Relaxed structures from a DFT study of Pt(CH3)3Cp adsorbed on Si-terminated PtSi(011) (axes b < a < c) precovered with 5.7 Cl per nm²

They can include metastable forms and reference structures, such as a clean host or a free molecule. Learned potentials proposed many of the starting structures, and made any amorphous part.

A slab (C8Cl9H14Pt49Si48), relaxed in rev-vdW-DF2 with the first 48 atoms held:
128
Lattice="13.2958 0 0 -5.9615 11.8844 0 0 0 30" pbc="T T F"
Si 6.135 1.099 6
Si 12.101 1.52 6
Si 1.321 4.07 6
Si 7.286 4.491 6
Si -3.494 7.041 6
Si 2.472 7.462 6
Si 4.988 10.012 6
Si -2.342 10.433 6
Pt 3.877 0.831 6.859
Pt 8.06 2.352 6.859
Pt -0.938 3.802 6.859
Pt 3.245 5.323 6.859
Pt 7.544 6.773 6.859
Pt -1.569 8.294 6.859
Pt 2.729 9.744 6.859
Pt 6.912 11.265 6.859
Pt 10.164 0.376 7.21
Pt 1.167 1.826 7.21
Pt 5.35 3.347 7.21
Pt 9.648 4.797 7.21
Pt 0.535 6.318 7.21
Pt 4.834 7.768 7.21
Pt -4.279 9.289 7.21
Pt 0.019 10.739 7.21
Si 7.906 0.108 8.069
Si 10.422 2.658 8.069
Si 3.091 3.079 8.069
Si 5.607 5.629 8.069
Si -1.723 6.051 8.069
Si 0.793 8.601 8.069
Si 6.758 9.022 8.069
Si -4.021 11.572 8.069
Si 4.608 0.151 9.099
Si 7.124 2.701 9.099
Si -0.206 3.122 9.099
Si 2.31 5.672 9.099
Si 8.275 6.093 9.099
Si -2.505 8.643 9.099
Si 3.461 9.065 9.099
Si 5.977 11.615 9.099
Pt 0.567 0.984 9.958
Pt 4.866 2.433 9.958
Pt 9.049 3.955 9.958
Pt 0.051 5.405 9.958
Pt 4.234 6.926 9.958
Pt 8.533 8.376 9.958
Pt -0.58 9.897 9.958
Pt 3.719 11.347 9.958
Pt 6.937 0.469 10.266
Pt 11.181 1.976 10.291
Pt 2.127 3.429 10.257
Pt 6.363 4.928 10.278
Pt -2.674 6.412 10.258
Pt 1.543 7.901 10.303
Pt 5.788 9.385 10.263
Pt -3.264 10.867 10.276
Si 2.856 1.29 11.086
Si 8.931 1.65 11.084
Si -1.939 4.274 11.137
Si 4.118 4.617 11.069
Si 6.518 7.244 11.078
Si -0.7 7.579 11.104
Si 1.701 10.216 11.089
Si 7.783 10.565 11.08
Si 0.711 4.587 12.221
Si -0.466 1.231 12.295
Si 5.519 1.619 12.297
Si 7.973 4.162 12.271
Si 3.214 7.157 12.281
Si 9.181 7.575 12.261
Si -1.609 10.142 12.295
Si 4.385 10.56 12.283
Pt 9.942 5.311 12.895
Pt 1.535 2.393 13.037
Pt 10.509 0.989 13.08
Pt 5.664 3.933 13.074
Pt 0.873 6.86 13.118
Pt 5.2 8.346 13.064
Pt -3.957 9.88 13.075
Pt 0.397 11.302 13.06
Pt 3.559 0.422 13.191
Pt 7.824 1.893 13.169
Pt 3.014 4.872 13.152
Pt 7.214 6.369 13.171
Pt -1.784 7.893 13.161
Pt 2.443 9.337 13.169
Pt 6.678 10.817 13.169
Pt -1.203 3.451 13.285
Si 1.28 0.175 14.113
Si 3.782 2.718 14.116
Si 9.802 3.164 14.103
Si 4.952 6.107 14.112
Si 7.457 8.656 14.105
Si 0.188 9.047 14.099
Si 2.658 11.637 14.11
Si -0.491 5.433 14.517
Cl -2.074 6.51 15.542
Cl 0.808 0.432 16.106
Cl 9.304 3.405 16.097
Cl 4.529 6.315 16.122
Cl 7.816 8.368 16.128
Cl -0.048 9.264 16.139
Cl 3.021 11.38 16.129
Cl 4.062 2.512 16.152
Cl 0.606 4.79 16.165
H -2.84 9.897 16.916
H -0.947 11.699 17.569
C -2.82 10.503 17.818
C -1.825 11.455 18.161
H -1.276 7.606 18.307
H -4.708 9.882 18.886
C -3.805 10.485 18.865
H 0.73 9.299 19.022
C -1.683 7.726 19.321
C 3.781 0.155 19.425
H -2.702 7.317 19.364
Pt -1.77 9.748 19.766
C -3.401 11.435 19.848
H 4.33 0.932 19.95
H -1.044 7.186 20.031
C 0.284 9.578 19.988
H 0.674 10.555 20.305
H 0.546 8.821 20.737
H -3.927 11.65 20.776
C -1.898 9.153 21.742
H -1.246 8.298 21.955
H -2.939 8.874 21.954
H -1.605 9.999 22.381

A slab (C8Cl9H14Pt49Si48), relaxed in rev-vdW-DF2 with the first 48 atoms held:
128
Lattice="13.2958 0 0 -5.9615 11.8844 0 0 0 30" pbc="T T F"
Si 6.135 1.099 6
Si 12.101 1.52 6
Si 1.321 4.07 6
Si 7.286 4.491 6
Si -3.494 7.041 6
Si 2.472 7.462 6
Si 4.988 10.012 6
Si -2.342 10.433 6
Pt 3.877 0.831 6.859
Pt 8.06 2.352 6.859
Pt -0.938 3.802 6.859
Pt 3.245 5.323 6.859
Pt 7.544 6.773 6.859
Pt -1.569 8.294 6.859
Pt 2.729 9.744 6.859
Pt 6.912 11.265 6.859
Pt 10.164 0.376 7.21
Pt 1.167 1.826 7.21
Pt 5.35 3.347 7.21
Pt 9.648 4.797 7.21
Pt 0.535 6.318 7.21
Pt 4.834 7.768 7.21
Pt -4.279 9.289 7.21
Pt 0.019 10.739 7.21
Si 7.906 0.108 8.069
Si 10.422 2.658 8.069
Si 3.091 3.079 8.069
Si 5.607 5.629 8.069
Si -1.723 6.051 8.069
Si 0.793 8.601 8.069
Si 6.758 9.022 8.069
Si -4.021 11.572 8.069
Si 4.608 0.151 9.099
Si 7.124 2.701 9.099
Si -0.206 3.122 9.099
Si 2.31 5.672 9.099
Si 8.275 6.093 9.099
Si -2.505 8.643 9.099
Si 3.461 9.065 9.099
Si 5.977 11.615 9.099
Pt 0.567 0.984 9.958
Pt 4.866 2.433 9.958
Pt 9.049 3.955 9.958
Pt 0.051 5.405 9.958
Pt 4.234 6.926 9.958
Pt 8.533 8.376 9.958
Pt -0.58 9.897 9.958
Pt 3.719 11.347 9.958
Pt 6.938 0.468 10.258
Pt 11.184 1.975 10.292
Pt 2.125 3.43 10.261
Pt 6.361 4.928 10.275
Pt -2.673 6.41 10.258
Pt 1.545 7.901 10.31
Pt 5.787 9.386 10.268
Pt -3.265 10.868 10.268
Si 2.853 1.291 11.081
Si 8.932 1.65 11.078
Si -1.936 4.273 11.139
Si 4.117 4.619 11.07
Si 6.517 7.245 11.075
Si -0.696 7.575 11.105
Si 1.704 10.214 11.091
Si 7.78 10.567 11.082
Si 0.713 4.595 12.229
Si -0.465 1.229 12.3
Si 5.516 1.623 12.291
Si 7.978 4.165 12.267
Si 3.21 7.161 12.288
Si 9.183 7.571 12.255
Si -1.609 10.137 12.289
Si 4.38 10.553 12.289
Pt 9.948 5.308 12.896
Pt 0.394 11.309 13.037
Pt 10.509 0.985 13.083
Pt 1.531 2.39 13.051
Pt 5.666 3.934 13.068
Pt 0.871 6.864 13.145
Pt 5.197 8.345 13.077
Pt -3.958 9.884 13.051
Pt 3.557 0.422 13.178
Pt 7.823 1.897 13.16
Pt 3.015 4.873 13.156
Pt 7.215 6.367 13.163
Pt -1.787 7.886 13.153
Pt 2.431 9.339 13.183
Pt 6.676 10.817 13.178
Pt -1.197 3.45 13.29
Si 1.287 0.164 14.118
Si 3.786 2.714 14.114
Si 9.805 3.162 14.1
Si 4.958 6.102 14.108
Si 7.469 8.653 14.097
Si 0.161 9.066 14.11
Si 2.645 11.643 14.096
Si -0.481 5.425 14.534
Cl -2.056 6.499 15.558
Cl 0.885 0.35 16.137
Cl 4.102 2.476 16.14
Cl 9.301 3.397 16.095
Cl 4.567 6.283 16.13
Cl 7.903 8.347 16.099
Cl -0.229 9.404 16.11
Cl 2.952 11.407 16.125
Cl 0.625 4.776 16.176
H 5.113 9.481 16.991
H 2.408 8.19 17.317
C 5.237 9.562 18.068
C 2.274 7.902 18.369
H 2.601 6.863 18.516
H 4.747 11.708 18.465
H 1.213 7.99 18.636
H 1.539 10.707 18.582
H 5.872 7.481 18.664
C 5.046 10.735 18.845
C 5.631 8.5 18.955
Pt 3.451 9.15 19.535
C 1.786 10.376 19.601
H 0.919 9.857 20.03
C 5.313 10.416 20.218
H 2.029 11.249 20.224
C 5.676 9.034 20.272
H 1.539 7.919 20.943
C 2.6 8.131 21.12
H 5.277 11.105 21.057
H 5.926 8.48 21.173
H 3.14 7.182 21.252
H 2.702 8.745 22.026

A slab (C8Cl9H14Pt49Si48), relaxed in rev-vdW-DF2 with the first 48 atoms held:
128
Lattice="13.2958 0 0 -5.9615 11.8844 0 0 0 30" pbc="T T F"
Si 6.135 1.099 6
Si 12.101 1.52 6
Si 1.321 4.07 6
Si 7.286 4.491 6
Si -3.494 7.041 6
Si 2.472 7.462 6
Si 4.988 10.012 6
Si -2.342 10.433 6
Pt 3.877 0.831 6.859
Pt 8.06 2.352 6.859
Pt -0.938 3.802 6.859
Pt 3.245 5.323 6.859
Pt 7.544 6.773 6.859
Pt -1.569 8.294 6.859
Pt 2.729 9.744 6.859
Pt 6.912 11.265 6.859
Pt 10.164 0.376 7.21
Pt 1.167 1.826 7.21
Pt 5.35 3.347 7.21
Pt 9.648 4.797 7.21
Pt 0.535 6.318 7.21
Pt 4.834 7.768 7.21
Pt -4.279 9.289 7.21
Pt 0.019 10.739 7.21
Si 7.906 0.108 8.069
Si 10.422 2.658 8.069
Si 3.091 3.079 8.069
Si 5.607 5.629 8.069
Si -1.723 6.051 8.069
Si 0.793 8.601 8.069
Si 6.758 9.022 8.069
Si -4.021 11.572 8.069
Si 4.608 0.151 9.099
Si 7.124 2.701 9.099
Si -0.206 3.122 9.099
Si 2.31 5.672 9.099
Si 8.275 6.093 9.099
Si -2.505 8.643 9.099
Si 3.461 9.065 9.099
Si 5.977 11.615 9.099
Pt 0.567 0.984 9.958
Pt 4.866 2.433 9.958
Pt 9.049 3.955 9.958
Pt 0.051 5.405 9.958
Pt 4.234 6.926 9.958
Pt 8.533 8.376 9.958
Pt -0.58 9.897 9.958
Pt 3.719 11.347 9.958
Pt 11.15 1.967 10.248
Pt 2.132 3.436 10.248
Pt 6.362 4.915 10.242
Pt 6.935 0.457 10.259
Pt -2.692 6.424 10.272
Pt 1.542 7.903 10.267
Pt 5.809 9.362 10.271
Pt -3.258 10.867 10.294
Si 2.874 1.291 11.085
Si 8.884 1.669 11.15
Si -1.98 4.278 11.067
Si 4.124 4.619 11.072
Si 6.551 7.208 11.145
Si -0.698 7.603 11.101
Si 1.7 10.204 11.088
Si 7.796 10.55 11.068
Si -0.412 1.2 12.244
Si 4.375 10.525 12.243
Si 5.558 1.622 12.287
Si 8.044 4.224 12.291
Si 0.736 4.627 12.252
Si 3.207 7.186 12.269
Si 9.229 7.585 12.307
Si -1.591 10.12 12.303
Pt 10.546 0.97 12.982
Pt 1.565 2.408 13.006
Pt 5.661 3.961 13.009
Pt 0.402 11.308 13.047
Pt -1.185 3.362 13.099
Pt 10.094 5.35 13.061
Pt 0.888 6.936 13.062
Pt 5.189 8.364 13.054
Pt -3.935 9.877 13.118
Pt 6.677 10.827 13.134
Pt 3.601 0.429 13.201
Pt 3.006 4.889 13.153
Pt -1.768 7.86 13.227
Pt 2.396 9.35 13.203
Pt 7.895 1.971 13.348
Pt 7.27 6.43 13.309
Si 2.76 11.618 14.044
Si 1.302 0.19 14.084
Si 3.758 2.731 14.122
Si -0.94 5.655 14.052
Si 4.921 6.145 14.081
Si 9.915 3.105 14.163
Si 7.406 8.751 14.174
Si 0.128 9.102 14.286
Cl 8.146 5.694 15.51
Cl 6.908 2.305 15.568
H -1.049 11.539 15.597
H -3.144 9.842 15.812
H -2.564 7.208 15.862
H 1.192 7.312 15.901
Cl -0.436 5.163 16.02
Cl 3.341 11.353 16.03
H 0.707 11.565 16.02
Cl 0.851 0.447 16.098
Cl 4.547 6.296 16.108
Cl 3.668 2.703 16.194
Cl 10.147 3.026 16.21
Cl 7.372 8.85 16.244
H 2.206 8.694 16.44
C -0.297 11.336 16.369
C -2.705 9.302 16.648
C -2.376 7.912 16.669
C 1.33 8.078 16.671
Pt -0.434 9.277 16.873
H 5.449 0.029 17.275
H 1.456 7.587 17.645
C -2.39 9.843 17.936
H 1.773 10.472 17.876
C -1.848 7.598 17.956
H -2.545 10.874 18.245
H -1.498 6.62 18.272
C 0.892 10.041 18.354
C -1.883 8.778 18.747
H 0.342 10.81 18.907
H 1.171 9.212 19.012
H -1.532 8.872 19.772

A slab (C8Cl9H14Pt49Si48), relaxed in rev-vdW-DF2 with the first 48 atoms held:
128
Lattice="13.2958 0 0 -5.9615 11.8844 0 0 0 30" pbc="T T F"
Si 6.135 1.099 6
Si 12.101 1.52 6
Si 1.321 4.07 6
Si 7.286 4.491 6
Si -3.494 7.041 6
Si 2.472 7.462 6
Si 4.988 10.012 6
Si -2.342 10.433 6
Pt 3.877 0.831 6.859
Pt 8.06 2.352 6.859
Pt -0.938 3.802 6.859
Pt 3.245 5.323 6.859
Pt 7.544 6.773 6.859
Pt -1.569 8.294 6.859
Pt 2.729 9.744 6.859
Pt 6.912 11.265 6.859
Pt 10.164 0.376 7.21
Pt 1.167 1.826 7.21
Pt 5.35 3.347 7.21
Pt 9.648 4.797 7.21
Pt 0.535 6.318 7.21
Pt 4.834 7.768 7.21
Pt -4.279 9.289 7.21
Pt 0.019 10.739 7.21
Si 7.906 0.108 8.069
Si 10.422 2.658 8.069
Si 3.091 3.079 8.069
Si 5.607 5.629 8.069
Si -1.723 6.051 8.069
Si 0.793 8.601 8.069
Si 6.758 9.022 8.069
Si -4.021 11.572 8.069
Si 4.608 0.151 9.099
Si 7.124 2.701 9.099
Si -0.206 3.122 9.099
Si 2.31 5.672 9.099
Si 8.275 6.093 9.099
Si -2.505 8.643 9.099
Si 3.461 9.065 9.099
Si 5.977 11.615 9.099
Pt 0.567 0.984 9.958
Pt 4.866 2.433 9.958
Pt 9.049 3.955 9.958
Pt 0.051 5.405 9.958
Pt 4.234 6.926 9.958
Pt 8.533 8.376 9.958
Pt -0.58 9.897 9.958
Pt 3.719 11.347 9.958
Pt 6.94 0.459 10.257
Pt 11.177 1.957 10.278
Pt 2.14 3.441 10.258
Pt 6.357 4.929 10.306
Pt -2.694 6.413 10.263
Pt 1.552 7.896 10.272
Pt 5.791 9.382 10.266
Pt -3.262 10.89 10.286
Si 2.876 1.303 11.137
Si 8.932 1.647 11.069
Si -1.964 4.273 11.08
Si 4.116 4.606 11.108
Si 6.514 7.244 11.091
Si -0.698 7.593 11.075
Si 1.709 10.204 11.081
Si 7.784 10.564 11.084
Si 5.525 1.623 12.225
Si -0.507 1.19 12.273
Si 8.025 4.188 12.284
Si 0.7 4.601 12.261
Si 3.211 7.171 12.295
Si 9.195 7.584 12.281
Si -1.612 10.145 12.292
Si 4.375 10.533 12.297
Pt 1.462 2.338 12.896
Pt 0.385 11.307 13.038
Pt 10.479 0.962 13.072
Pt 5.685 3.893 13.137
Pt 10.014 5.372 13.063
Pt 0.859 6.909 13.063
Pt 5.213 8.335 13.064
Pt -3.931 9.905 13.068
Pt 7.827 1.903 13.152
Pt -1.266 3.398 13.173
Pt 3.029 4.921 13.162
Pt 7.249 6.365 13.173
Pt -1.806 7.843 13.162
Pt 2.412 9.336 13.183
Pt 6.681 10.805 13.174
Pt 3.613 0.48 13.286
Si 1.323 0.191 14.104
Si 9.768 3.135 14.114
Si -1.022 5.687 14.106
Si 4.988 6.088 14.113
Si 7.484 8.663 14.105
Si 0.132 9.083 14.099
Si 2.634 11.631 14.107
Si 4.326 2.455 14.526
Cl 2.759 3.532 15.562
Cl 0.821 0.417 16.099
Cl 9.357 3.329 16.128
Cl -0.652 5.429 16.125
Cl 4.678 6.381 16.14
Cl 7.944 8.363 16.093
Cl -0.341 9.301 16.1
Cl 2.922 11.408 16.141
Cl 5.433 1.791 16.163
H 2.457 8.355 17.232
H 5.131 9.873 17.285
H 5.931 8.587 18.249
C 2.351 8.419 18.312
C 5.505 9.599 18.283
H 1.142 10.283 18.58
H 6.285 10.31 18.584
H 9.404 0.214 18.98
H 3.456 6.593 19.043
C 1.658 9.435 19.024
C 2.89 7.493 19.268
H 11.111 0.072 19.497
Pt 3.918 9.582 19.609
C 4.121 11.64 19.714
C 1.756 9.148 20.428
C 2.514 7.949 20.566
H 9.808 0.088 20.725
H 6.154 10.324 20.879
H 5.874 8.563 21.053
C 5.395 9.553 21.06
H 1.311 9.725 21.234
H 2.781 7.471 21.506
H 4.923 9.731 22.036

A slab (C8Cl9H14Pt49Si48), relaxed in rev-vdW-DF2 with the first 48 atoms held:
128
Lattice="13.2958 0 0 -5.9615 11.8844 0 0 0 30" pbc="T T F"
Si 6.135 1.099 6
Si 12.101 1.52 6
Si 1.321 4.07 6
Si 7.286 4.491 6
Si -3.494 7.041 6
Si 2.472 7.462 6
Si 4.988 10.012 6
Si -2.342 10.433 6
Pt 3.877 0.831 6.859
Pt 8.06 2.352 6.859
Pt -0.938 3.802 6.859
Pt 3.245 5.323 6.859
Pt 7.544 6.773 6.859
Pt -1.569 8.294 6.859
Pt 2.729 9.744 6.859
Pt 6.912 11.265 6.859
Pt 10.164 0.376 7.21
Pt 1.167 1.826 7.21
Pt 5.35 3.347 7.21
Pt 9.648 4.797 7.21
Pt 0.535 6.318 7.21
Pt 4.834 7.768 7.21
Pt -4.279 9.289 7.21
Pt 0.019 10.739 7.21
Si 7.906 0.108 8.069
Si 10.422 2.658 8.069
Si 3.091 3.079 8.069
Si 5.607 5.629 8.069
Si -1.723 6.051 8.069
Si 0.793 8.601 8.069
Si 6.758 9.022 8.069
Si -4.021 11.572 8.069
Si 4.608 0.151 9.099
Si 7.124 2.701 9.099
Si -0.206 3.122 9.099
Si 2.31 5.672 9.099
Si 8.275 6.093 9.099
Si -2.505 8.643 9.099
Si 3.461 9.065 9.099
Si 5.977 11.615 9.099
Pt 0.567 0.984 9.958
Pt 4.866 2.433 9.958
Pt 9.049 3.955 9.958
Pt 0.051 5.405 9.958
Pt 4.234 6.926 9.958
Pt 8.533 8.376 9.958
Pt -0.58 9.897 9.958
Pt 3.719 11.347 9.958
Pt 6.932 0.468 10.241
Pt 2.132 3.421 10.232
Pt 11.158 1.983 10.292
Pt 6.378 4.934 10.286
Pt -2.683 6.417 10.27
Pt 1.54 7.9 10.297
Pt 5.801 9.376 10.269
Pt -3.265 10.865 10.294
Si 4.134 4.608 11.046
Si 2.877 1.283 11.085
Si -1.953 4.278 11.127
Si 6.54 7.244 11.12
Si -0.702 7.579 11.093
Si 1.717 10.217 11.068
Si 7.793 10.543 11.101
Si 8.891 1.669 11.16
Si 0.715 4.606 12.174
Si 3.221 7.175 12.25
Si -0.452 1.194 12.266
Si 5.547 1.629 12.3
Si 7.975 4.196 12.31
Si 9.162 7.573 12.296
Si -1.62 10.152 12.3
Si 4.42 10.551 12.262
Pt 9.959 5.302 12.925
Pt 1.544 2.399 12.963
Pt 0.427 11.306 12.986
Pt 10.553 0.974 13.057
Pt 5.643 3.959 13.065
Pt 2.988 4.868 13.089
Pt 0.886 6.871 13.106
Pt -1.776 7.903 13.147
Pt 5.208 8.359 13.059
Pt -3.946 9.855 13.14
Pt 3.575 0.431 13.209
Pt -1.15 3.436 13.234
Pt 2.453 9.338 13.156
Pt 6.713 10.782 13.205
Pt 7.885 1.947 13.34
Pt 7.215 6.391 13.26
Si 1.282 0.21 14.076
Si 3.751 2.725 14.109
Si 4.882 6.139 14.052
Si 0.19 9.063 14.073
Si 2.722 11.608 14.077
Si 9.926 3.147 14.155
Si 7.475 8.636 14.307
Si -0.363 5.371 14.498
Cl 6.916 2.2 15.591
Cl -1.822 6.512 15.607
H -3.29 8.802 15.671
H 9.085 5.824 15.914
H 5.288 8.814 15.896
Cl 0.701 0.697 16.028
Cl 4.037 6.379 15.964
Cl 0.711 4.64 16.129
Cl -0.122 9.431 16.097
Cl 3.067 11.302 16.094
Cl 3.693 2.672 16.174
Cl 10.006 3.249 16.23
H 6.451 5.539 16.18
H -3.972 10.352 16.283
H 6.093 10.375 16.288
C -3.772 9.306 16.514
C 5.898 9.352 16.63
C 8.51 6.125 16.781
C 7.101 5.996 16.915
Pt 7.716 8.287 16.971
H -3.139 9.234 17.407
H 5.374 9.371 17.595
H 7.686 10.822 17.903
C 9.02 6.664 18.007
C 6.726 6.477 18.206
H -3.23 6.862 18.229
C 7.761 9.856 18.405
H 5.712 6.521 18.597
C 7.916 6.853 18.893
H -4.586 9.778 18.947
H 6.913 9.702 19.08
H 7.97 7.275 19.893

A slab (C8Cl9H14Pt49Si48), relaxed in rev-vdW-DF2 with the first 48 atoms held:
128
Lattice="13.2958 0 0 -5.9615 11.8844 0 0 0 30" pbc="T T F"
Si 6.135 1.099 6
Si 12.101 1.52 6
Si 1.321 4.07 6
Si 7.286 4.491 6
Si -3.494 7.041 6
Si 2.472 7.462 6
Si 4.988 10.012 6
Si -2.342 10.433 6
Pt 3.877 0.831 6.859
Pt 8.06 2.352 6.859
Pt -0.938 3.802 6.859
Pt 3.245 5.323 6.859
Pt 7.544 6.773 6.859
Pt -1.569 8.294 6.859
Pt 2.729 9.744 6.859
Pt 6.912 11.265 6.859
Pt 10.164 0.376 7.21
Pt 1.167 1.826 7.21
Pt 5.35 3.347 7.21
Pt 9.648 4.797 7.21
Pt 0.535 6.318 7.21
Pt 4.834 7.768 7.21
Pt -4.279 9.289 7.21
Pt 0.019 10.739 7.21
Si 7.906 0.108 8.069
Si 10.422 2.658 8.069
Si 3.091 3.079 8.069
Si 5.607 5.629 8.069
Si -1.723 6.051 8.069
Si 0.793 8.601 8.069
Si 6.758 9.022 8.069
Si -4.021 11.572 8.069
Si 4.608 0.151 9.099
Si 7.124 2.701 9.099
Si -0.206 3.122 9.099
Si 2.31 5.672 9.099
Si 8.275 6.093 9.099
Si -2.505 8.643 9.099
Si 3.461 9.065 9.099
Si 5.977 11.615 9.099
Pt 0.567 0.984 9.958
Pt 4.866 2.433 9.958
Pt 9.049 3.955 9.958
Pt 0.051 5.405 9.958
Pt 4.234 6.926 9.958
Pt 8.533 8.376 9.958
Pt -0.58 9.897 9.958
Pt 3.719 11.347 9.958
Pt 6.939 0.47 10.261
Pt 11.183 1.974 10.29
Pt 2.126 3.429 10.26
Pt 6.361 4.928 10.276
Pt -2.673 6.41 10.256
Pt 1.545 7.9 10.305
Pt 5.787 9.385 10.263
Pt -3.265 10.869 10.272
Si 2.853 1.292 11.084
Si 8.933 1.65 11.084
Si -1.939 4.272 11.139
Si 4.117 4.618 11.071
Si 6.518 7.244 11.076
Si -0.698 7.576 11.102
Si 1.702 10.215 11.09
Si 7.782 10.565 11.078
Si 0.712 4.59 12.229
Si -0.46 1.23 12.303
Si 5.52 1.623 12.297
Si 7.974 4.162 12.272
Si 3.207 7.161 12.284
Si 9.177 7.574 12.259
Si -1.604 10.14 12.292
Si 4.386 10.56 12.286
Pt 9.944 5.312 12.895
Pt 10.514 0.989 13.08
Pt 1.533 2.391 13.053
Pt 5.664 3.935 13.071
Pt 0.87 6.868 13.129
Pt 5.198 8.346 13.062
Pt -3.952 9.877 13.074
Pt 0.404 11.306 13.051
Pt 3.564 0.419 13.18
Pt 7.826 1.892 13.169
Pt 3.014 4.874 13.157
Pt 7.212 6.368 13.168
Pt -1.79 7.891 13.154
Pt 2.439 9.34 13.178
Pt 6.684 10.817 13.172
Pt -1.199 3.455 13.29
Si 1.296 0.16 14.122
Si 3.787 2.714 14.114
Si 9.802 3.164 14.101
Si 4.952 6.109 14.112
Si 7.455 8.654 14.105
Si 0.171 9.057 14.094
Si 2.661 11.64 14.112
Si -0.489 5.441 14.527
Cl -2.06 6.511 15.563
Cl 0.894 0.356 16.14
Cl 4.097 2.502 16.149
Cl 9.298 3.41 16.092
Cl 4.537 6.307 16.124
Cl 7.809 8.37 16.12
Cl -0.155 9.347 16.116
Cl 3.034 11.39 16.132
Cl 0.627 4.8 16.165
H -2.697 9.115 17.567
H -1.302 11.878 17.792
H -0.406 7.789 18.608
C -3.121 9.109 18.581
H -3.952 9.827 18.635
H 0.954 10.673 18.633
H -3.493 8.102 18.811
C -1.024 11.697 18.827
C 0.161 11.057 19.27
C -0.859 7.827 19.608
H -1.627 7.047 19.686
Pt -1.662 9.714 19.92
C 4.159 0.169 19.981
H 3.208 0.694 19.976
H -0.088 7.652 20.371
C 0.133 11.008 20.707
H -3.251 7.863 21.016
C -1.078 11.626 21.134
H 0.907 10.598 21.349
C -2.808 8.8 21.375
H -3.611 9.489 21.672
H -2.166 8.586 22.241
H -1.402 11.739 22.165

A slab (C8Cl9H14Pt49Si48), relaxed in rev-vdW-DF2 with the first 48 atoms held:
128
Lattice="13.2958 0 0 -5.9615 11.8844 0 0 0 30" pbc="T T F"
Si 6.135 1.099 6
Si 12.101 1.52 6
Si 1.321 4.07 6
Si 7.286 4.491 6
Si -3.494 7.041 6
Si 2.472 7.462 6
Si 4.988 10.012 6
Si -2.342 10.433 6
Pt 3.877 0.831 6.859
Pt 8.06 2.352 6.859
Pt -0.938 3.802 6.859
Pt 3.245 5.323 6.859
Pt 7.544 6.773 6.859
Pt -1.569 8.294 6.859
Pt 2.729 9.744 6.859
Pt 6.912 11.265 6.859
Pt 10.164 0.376 7.21
Pt 1.167 1.826 7.21
Pt 5.35 3.347 7.21
Pt 9.648 4.797 7.21
Pt 0.535 6.318 7.21
Pt 4.834 7.768 7.21
Pt -4.279 9.289 7.21
Pt 0.019 10.739 7.21
Si 7.906 0.108 8.069
Si 10.422 2.658 8.069
Si 3.091 3.079 8.069
Si 5.607 5.629 8.069
Si -1.723 6.051 8.069
Si 0.793 8.601 8.069
Si 6.758 9.022 8.069
Si -4.021 11.572 8.069
Si 4.608 0.151 9.099
Si 7.124 2.701 9.099
Si -0.206 3.122 9.099
Si 2.31 5.672 9.099
Si 8.275 6.093 9.099
Si -2.505 8.643 9.099
Si 3.461 9.065 9.099
Si 5.977 11.615 9.099
Pt 0.567 0.984 9.958
Pt 4.866 2.433 9.958
Pt 9.049 3.955 9.958
Pt 0.051 5.405 9.958
Pt 4.234 6.926 9.958
Pt 8.533 8.376 9.958
Pt -0.58 9.897 9.958
Pt 3.719 11.347 9.958
Pt 6.938 0.468 10.261
Pt 11.177 1.97 10.275
Pt 2.13 3.429 10.304
Pt 6.359 4.928 10.256
Pt -2.669 6.408 10.263
Pt 1.55 7.902 10.298
Pt 5.808 9.398 10.286
Pt -3.271 10.881 10.26
Si 2.852 1.284 11.101
Si 8.93 1.651 11.076
Si -1.928 4.267 11.121
Si 4.126 4.619 11.114
Si 6.502 7.239 11.096
Si -0.69 7.582 11.105
Si 1.718 10.213 11.083
Si 7.774 10.597 11.138
Si -0.462 1.236 12.241
Si 0.75 4.592 12.233
Si 9.192 7.507 12.238
Si 5.538 1.61 12.291
Si 7.989 4.162 12.275
Si 3.256 7.166 12.283
Si -1.595 10.128 12.267
Si 4.42 10.557 12.299
Pt 9.972 5.292 12.9
Pt -3.968 9.78 12.882
Pt 5.679 3.926 13.028
Pt 0.414 11.29 13.033
Pt 10.52 0.987 13.055
Pt 1.5 2.372 13.129
Pt 0.906 6.872 13.116
Pt 5.22 8.38 13.117
Pt 3.595 0.459 13.161
Pt 7.835 1.882 13.165
Pt 3.026 4.898 13.21
Pt 7.204 6.355 13.172
Pt -1.754 7.869 13.169
Pt 2.463 9.338 13.164
Pt -1.185 3.467 13.271
Pt 6.717 10.888 13.295
Si 3.775 2.741 14.111
Si 9.815 3.144 14.097
Si 7.482 8.694 14.09
Si 0.196 9.059 14.102
Si 2.668 11.634 14.1
Si 4.947 6.123 14.182
Si 0.855 0.504 14.525
Si -0.521 5.482 14.489
Cl -2.099 6.559 15.542
Cl -3.431 11.47 15.562
Cl 4.173 2.611 16.137
Cl 9.366 3.373 16.105
Cl 7.954 8.324 16.083
Cl -0.135 9.36 16.124
Cl 3.031 11.391 16.112
Cl -0.222 1.166 16.188
Cl 0.57 4.848 16.151
H 6.528 10.461 17.694
H 5.289 8.077 17.955
C 5.603 10.28 18.237
C 4.958 9.019 18.383
C 4.838 11.269 18.927
H 11.014 0.449 18.97
C 3.773 9.228 19.172
H 3.056 8.463 19.459
C 3.701 10.606 19.502
H 2.921 11.079 20.093
H 8.178 9.11 20.202
H -5.298 10.889 20.382
Pt 5.642 9.744 20.517
C 7.685 9.91 20.773
H 5.995 7.173 20.933
C 5.797 8.001 21.627
H 7.974 9.832 21.828
H 4.848 7.826 22.153
H 5.683 11.738 22.232
H 6.61 8.062 22.36
C 5.47 10.668 22.361
H 4.442 10.535 22.724
H 6.168 10.245 23.094
